First-principles data

LDA gives In-substituted polar orthorhombic ZrO₂ with In on 6.25% of cation sites and 1.56% of the O sites vacant to compensate it ((111) film at 0% biaxial strain, one quasi-random Zr30In2O63 cell, uniform polarization reversal with oxygen crossing the cation planes, through Pbcm) (remark: not checked against measurements) an energy barrier for polarization reversal of 152.1 meV per formula unit, a total energy change on polarization reversal with the dopant configuration frozen of 12.0 meV per formula unit and a half of the polarisation reversal 2P_s along the c-axis of 67.2 μC/cm². r2SCAN+rVV10 predicts that Ga-Y co-doped wurtzite AlN with 8.33% Ga and 8.33% Y on the cation sites (stress-free, one quasi-random Al40Ga4Y4N48 cell, uniform polarization reversal through the layered hexagonal structure) (remark: not checked against measurements) has an energy barrier for polarization reversal of 246.7 meV per formula unit and a total energy change on polarization reversal with the dopant configuration frozen of 2.6 meV per formula unit. r2SCAN+rVV10 predicts that La-substituted polar orthorhombic ZrO₂ with La on 6.25% of cation sites and 1.56% of the O sites vacant to compensate it ((001) film at +3% biaxial strain, one quasi-random Zr30La2O63 cell, uniform polarization reversal with oxygen crossing the cation planes, through Pbcm) (remark: not checked against measurements) has an energy barrier for polarization reversal of 143.0 meV per formula unit, a total energy change on polarization reversal with the dopant configuration frozen of 7.4 meV per formula unit and a half of the polarisation reversal 2P_s along the c-axis of 72.2 μC/cm². r²SCAN predicts that wurtzite ZnO doped with 25% Cd on the cation sites ((0001) film at +1% biaxial strain, one quasi-random Zn36Cd12O48 cell, lowest unconstrained path found for polarization reversal in 48 formula units) (remark: not checked against measurements) has an energy barrier for polarization reversal of 49.1 meV per formula unit. r2SCAN+rVV10 predicts that Er-substituted polar orthorhombic HfO₂ with Er on 6.25% of cation sites and 1.56% of the O sites vacant to compensate it ((111) film at +2% biaxial strain, one quasi-random Hf30Er2O63 cell, uniform polarization reversal through the tetragonal structure) (remark: not checked against measurements; the tetragonal structure is distorted) has an energy barrier for polarization reversal of 46.8 meV per formula unit, a total energy change on polarization reversal with the dopant configuration frozen of 12.4 meV per formula unit, a half of the polarisation reversal 2P_s along the c-axis of 44.1 μC/cm² and a spontaneous polarization in the film thickness direction of 25.1 μC/cm². PBEsol gives Si-alloyed polar Pca2₁ Hf₀.₂₅Zr₀.₇₅O₂ with Si on 3.12% of cation sites (stress-free, one quasi-random Zr24Hf7SiO64 cell, uniform polarization reversal through the tetragonal structure) (remark: not checked against measurements) an energy barrier for polarization reversal of 19.9 meV per formula unit, a total energy change on polarization reversal with the dopant configuration frozen of -0.3 meV per formula unit and a half of the polarisation reversal 2P_s along the c-axis of 49.0 μC/cm². HSE06 on r2SCAN+rVV10 geometries predicts that wurtzite GaN doped with 33.3% Gd on the cation sites ((0001) film at 0% biaxial strain, one quasi-random Ga32Gd16N48 cell, lowest unconstrained path found for polarization reversal in 48 formula units) (remark: not checked against measurements) has an energy barrier for polarization reversal of 38.8 meV per formula unit. PBEsol gives Ho-substituted polar orthorhombic HfO₂ with Ho on 12.5% of cation sites and 3.12% of the O sites vacant to compensate it (stress-free, one quasi-random Hf28Ho4O62 cell, uniform polarization reversal with the polar and spacer layers swapping roles) (remark: not checked against measurements) an energy barrier for polarization reversal of 47.2 meV per formula unit, a total energy change on polarization reversal with the dopant configuration frozen of 40.7 meV per formula unit and a half of the polarisation reversal 2P_s along the c-axis of 42.8 μC/cm². LDA predicts that polar orthorhombic (Pca21) Hf0.5Zr0.5O2 with Sn on 6.25% of the cation sites ((001) film at 0% biaxial strain, one quasi-random Hf15Zr15Sn2O64 cell, uniform polarization reversal with oxygen crossing the cation planes, through Pbcm) (remark: not checked against measurements) has an energy barrier for polarization reversal of 148.8 meV per formula unit, a total energy change on polarization reversal with the dopant configuration frozen of 0.5 meV per formula unit and a half of the polarisation reversal 2P_s along the c-axis of 68.0 μC/cm². r²SCAN predicts that the polar Pca2₁ phase of HfO₂ with 12.5 cat.% Sc and 6.25 cat.% Mo (stress-free, one quasi-random Hf26Sc4Mo2O64 cell, uniform polarization reversal through the tetragonal structure) (remark: not checked against measurements; the tetragonal structure is distorted) has an energy barrier for polarization reversal of 48.4 meV per formula unit, a total energy change on polarization reversal with the dopant configuration frozen of 2.5 meV per formula unit and a half of the polarisation reversal 2P_s along the c-axis of 47.5 μC/cm². PBEsol gives Ba-substituted polar orthorhombic Hf₀.₇₅Zr₀.₂₅O₂ with Ba on 6.25% of cation sites and 3.12% of the O sites vacant to compensate it (stress-free, one quasi-random Hf23Zr7Ba2O62 cell, uniform polarization reversal with oxygen crossing the cation planes, through Pbcm) (remark: not checked against measurements) an energy barrier for polarization reversal of 130.1 meV per formula unit, a total energy change on polarization reversal with the dopant configuration frozen of -2.7 meV per formula unit and a half of the polarisation reversal 2P_s along the c-axis of 61.0 μC/cm². r²SCAN predicts that Lu-substituted polar orthorhombic HfO₂ with Lu on 6.25% of cation sites and 1.56% of the O sites vacant to compensate it ((001) film at -2% biaxial strain, one quasi-random Hf30Lu2O63 cell, uniform polarization reversal with oxygen crossing the cation planes, through Pbcm) (remark: not checked against measurements) has an energy barrier for polarization reversal of 158.9 meV per formula unit, a total energy change on polarization reversal with the dopant configuration frozen of 2.2 meV per formula unit and a half of the polarisation reversal 2P_s along the c-axis of 67.4 μC/cm². r²SCAN predicts that Li-Ta co-doped wurtzite AlN with 8.33% Li and 8.33% Ta on the cation sites (stress-free, one quasi-random Al40Li4Ta4N48 cell, uniform polarization reversal through the layered hexagonal structure) (remark: not checked against measurements) has an energy barrier for polarization reversal of 89.2 meV per formula unit, a total energy change on polarization reversal with the dopant configuration frozen of -7.7 meV per formula unit and a half of the polarisation reversal 2P_s along the c-axis of 119.5 μC/cm². LDA predicts that the polar Pca2₁ phase of HfO₂ with 6.25 cat.% Mg and 12.5 cat.% Nb (stress-free, one quasi-random Hf26Nb4Mg2O64 cell, uniform polarization reversal through the tetragonal structure) (remark: not checked against measurements; the tetragonal structure is distorted) has an energy barrier for polarization reversal of 63.5 meV per formula unit, a total energy change on polarization reversal with the dopant configuration frozen of -7.4 meV per formula unit and a half of the polarisation reversal 2P_s along the c-axis of 56.5 μC/cm². r²SCAN gives Eu-substituted polar orthorhombic Hf₀.₅Zr₀.₅O₂ with Eu on 12.5% of cation sites and 3.12% of the O sites vacant to compensate it (stress-free, one quasi-random Hf14Zr14Eu4O62 cell, uniform polarization reversal with oxygen crossing the cation planes, through Pbcm) (remark: not checked against measurements) an energy barrier for polarization reversal of 170.9 meV per formula unit, a total energy change on polarization reversal with the dopant configuration frozen of 27.5 meV per formula unit and a half of the polarisation reversal 2P_s along the c-axis of 70.0 μC/cm². LDA predicts that wurtzite ZnO with Ca on 25% of the cation sites ((0001) film at +1% biaxial strain, one quasi-random Zn36Ca12O48 cell, uniform polarization reversal through the layered hexagonal structure) (remark: not checked against measurements) has an energy barrier for polarization reversal of 134.9 meV per formula unit, a total energy change on polarization reversal with the dopant configuration frozen of 4.8 meV per formula unit and a half of the polarisation reversal 2P_s along the c-axis of 67.7 μC/cm². PBEsol gives Mg-Hf co-doped wurtzite GaN with 16.7% Mg and 16.7% Hf on the cation sites ((0001) film at +2% biaxial strain, one quasi-random Ga32Mg8Hf8N48 cell, uniform polarization reversal through the layered hexagonal structure) (remark: not checked against measurements) an energy barrier for polarization reversal of 230.3 meV per formula unit, a total energy change on polarization reversal with the dopant configuration frozen of -0.7 meV per formula unit and a half of the polarisation reversal 2P_s along the c-axis of 110.5 μC/cm². r2SCAN+rVV10 gives wurtzite ZnO with Be on 25% of the cation sites ((0001) film at -2% biaxial strain, one quasi-random Zn36Be12O48 cell, uniform polarization reversal through the layered hexagonal structure) (remark: not checked against measurements) an energy barrier for polarization reversal of 292.4 meV per formula unit, a total energy change on polarization reversal with the dopant configuration frozen of -3.7 meV per formula unit and a half of the polarisation reversal 2P_s along the c-axis of 100.9 μC/cm². r²SCAN gives polar orthorhombic (Pca21) HfO2 with Be on 3.12% of the cation sites and compensating vacancies on 1.56% of the O sites ((001) film at +2% biaxial strain, one quasi-random Hf31BeO63 cell, uniform polarization reversal with the polar and spacer layers swapping roles) (remark: not checked against measurements) an energy barrier for polarization reversal of 29.3 meV per formula unit, a total energy change on polarization reversal with the dopant configuration frozen of 7.8 meV per formula unit and a half of the polarisation reversal 2P_s along the c-axis of 37.5 μC/cm². r2SCAN+rVV10 gives ZrO₂ in the polar orthorhombic (Pca2₁) phase with anion-site N (3.12%) and compensating vacancies on 1.56% of the O sites ((111) film at 0% biaxial strain, Zr32O61N2 cell, uniform polarization reversal through the tetragonal structure) (remark: not checked against measurements) an energy barrier for polarization reversal of 32.8 meV per formula unit, a total energy change on polarization reversal with the dopant configuration frozen of 12.2 meV per formula unit, a half of the polarisation reversal 2P_s along the c-axis of 48.9 μC/cm² and a spontaneous polarization in the film thickness direction of 28.5 μC/cm². r2SCAN+rVV10 gives polar orthorhombic (Pca21) HfO2 with Gd on 6.25% of the cation sites and compensating vacancies on 1.56% of the O sites ((111) film at -1% biaxial strain, one quasi-random Hf30Gd2O63 cell, uniform polarization reversal through the tetragonal structure) (remark: not checked against measurements) an energy barrier for polarization reversal of 71.3 meV per formula unit, a total energy change on polarization reversal with the dopant configuration frozen of 26.5 meV per formula unit, a half of the polarisation reversal 2P_s along the c-axis of 50.9 μC/cm² and a spontaneous polarization in the film thickness direction of 30.0 μC/cm². PBEsol gives wurtzite-type AlN substituted with magnesium on 12.5% of the cation sites and compensating nitrogen vacancies on 4.17% of the nitrogen sites (stress-free, one quasi-random Al42Mg6N46 cell, uniform polarization reversal through the layered hexagonal structure) (remark: not checked against measurements) an energy barrier for polarization reversal of 125.0 meV per formula unit and a total energy change on polarization reversal with the dopant configuration frozen of 11.4 meV per formula unit. PBEsol predicts that polar orthorhombic (Pca21) ZrO2 with Ga on 6.25% of the cation sites and compensating vacancies on 1.56% of the O sites ((001) film at -2% biaxial strain, one quasi-random Zr30Ga2O63 cell, uniform polarization reversal with oxygen crossing the cation planes, through Pbcm) (remark: not checked against measurements) has an energy barrier for polarization reversal of 109.2 meV per formula unit, a total energy change on polarization reversal with the dopant configuration frozen of 10.7 meV per formula unit and a half of the polarisation reversal 2P_s along the c-axis of 69.8 μC/cm². r2SCAN+rVV10 gives polar orthorhombic (Pca21) Hf0.75Zr0.25O2 with Ti on 3.12% of the cation sites (stress-free, one quasi-random Hf23Zr8TiO64 cell, uniform polarization reversal through the tetragonal structure) (remark: not checked against measurements) an energy barrier for polarization reversal of 65.8 meV per formula unit, a total energy change on polarization reversal with the dopant configuration frozen of -0.7 meV per formula unit and a half of the polarisation reversal 2P_s along the c-axis of 53.7 μC/cm².